Computed values

Calculations on an F atom (bonded to 2 Ru of the surface) of the adsorbed product of the step WF6 → WF5* + F* on (0001) face of ruthenium with 25% of its hcp hollows filled by oxygen in a 2×2 superstructure (coverage = 0.99/nm2) with r2SCAN+rVV10 (remark: the product may have lower forms) yield a shortest bond length F-Ru (to the surface) of 2.13 Å, a longest bond length F-Ru (to the surface) of 2.17 Å and a height above the adsorbate-free surface's top heavy atom of 0.5 Å.